Simulation summary

Calculations on rhombohedral IrCo2NiGa4 in R-3m with DFT (PBEsol) yield a volume of 12.3 Å³ per atom.
With PET-OMat-S (machine-learned potential), we obtain for an In dopant on an Al site (InAl) in orthorhombic CaAu2Al in Pnma (1 in 8) a substitution energy of 0.50 eV.
With DFT (PBEsol), we obtain for the (010) surface plane of monoclinic Ba2Zn2Al in C2/m (9.9 Å film) a density of states within about 0.2 eV of the Fermi level of 0.770 states/eV per atom.
Calculations on the (010) surface plane of orthorhombic Zr2Ti3N5 in Immm (4.4 Å film) with HSE06 hybrid DFT (remark: doubtful) yield a density of states within about 0.2 eV of the Fermi level of 0.396 states/eV per atom.
With DFT (PBEsol), we obtain for the (001) surface of Sc5CN4 in I4/m (4.5 Å film) a density of states within about 0.2 eV of the Fermi level of 0.422 states/eV per atom.
Calculations on a 2D sheet of rhombohedral TaSSe in R3m (1 layer) with r2SCAN+D3(BJ) yield a mean distance to the nearest neighbour of 2.511 Å, a height between the outermost atoms of 3.208 Å and a lattice constant a of 3.393 Å.
Calculations on a neutral Ir vacancy in La4IrSe2S in P2/m (32-atom cell) with HSE06 hybrid DFT yield a density of states within about 0.4 eV of the Fermi level of 0.529 states/eV per atom.
Calculations on neutral antisite Ir on the La sublattice (IrLa) in trigonal La3IrNi2Sn3 in P31m (27-atom cell) with r2SCAN meta-GGA yield a density of states within about 0.4 eV of the Fermi level of 0.519 states/eV per atom.
Calculations on a Pt dopant on a Co site (PtCo) (next to 6 Sc and 3 Zn) in trigonal ScCoZn in P31m (1 in 9) with TM (remark: doubtful: it includes the strain energy of another functional's geometry) yield a substitution energy of -1.72 eV.
Calculations on tetragonal CaPd2Au4 in I4/mmm with MACE-MPA-0 (machine-learned potential) yield a volume of 19.2 Å³ per atom.
Calculations on the (100) surface plane of tetragonal Zr2Rh2Ag in P4/mbm (11.2 Å film) with r2SCAN meta-GGA (remark: doubtful) yield a density of states within about 0.2 eV of the Fermi level of 0.812 states/eV per atom.
Calculations on orthorhombic Au4Li2Pd in Immm with HSE06 hybrid DFT yield an energy of formation of -0.38 eV per atom.
With r2SCAN meta-GGA, we obtain for a (111) film of Mn8N (about 8 Å thick, with Fe for the outermost Mn) a net moment of 2.57 μB per atom.
Calculations on neutral interstitial O (O_i) in tetragonal Sc2MnPd9 in P4/mmm (24-atom cell, from the pure elements) with WC (remark: doubtful: it includes the strain energy of another functional's geometry) yield a defect formation energy of -1.11 eV.
Calculations on the (010) surface plane of monoclinic Ge9C in Cm (7.7 Å film) with r2SCAN meta-GGA yield an ionization potential of 4.79 eV.
Calculations on the (100) surface plane of monoclinic Hg2As3Br in C2/c (8.0 Å film) with HISS yield a calculated band gap of 2.32 eV.
Calculations on the (0001) surface of Ba3Sr3Ca in P63/m (6.9 Å film) with HSE06 hybrid DFT (remark: doubtful: it includes the strain energy of another functional's geometry) yield a surface energy of 0.32 J/m².
With HSE06 hybrid DFT, we obtain for the (0001) surface plane of rhombohedral Fe3Ni in R-3m (4.8 Å film) a net moment of 2.53 μB per atom.
Calculations on the (100) surface plane of orthorhombic InAl2As3 in Pmn2_1 (4.1 Å film) with HSE06 hybrid DFT yield an ionization potential of 5.96 eV.
With r2SCAN meta-GGA, we obtain for a Cd dopant on an Au site (CdAu) (8-fold site) in orthorhombic Y2Au3Zn4Al in C222 (1 in 9) a density of states within about 0.4 eV of the Fermi level of 0.438 states/eV per atom.
Calculations on tetragonal Ti3CrRu4 in P4/mmm with r2SCAN meta-GGA yield a net moment of 0.28 μB per atom.
Calculations on a P dopant on an O site (PO) (site 1 of 3) in Ruddlesden–Popper Sr3Ti2O7 in I4/mmm (1 in 28) with HSE06 hybrid DFT yield a lattice constant a of 3.913 Å, a lattice constant c of 20.81 Å, a mean distance from the doped site to its 2 nearest neighbours of 2.343 Å and a change in volume per atom of 3.654 %.
With SevenNet-0 (machine-learned potential), we obtain for the (001) surface plane of monoclinic NaO2Cl in C2/c (11.4 Å film) a surface energy of 0.17 J/m².
With DFT (PBEsol), we obtain for monoclinic Nb4WAl in C2/m a volume of 17.0 Å³ per atom.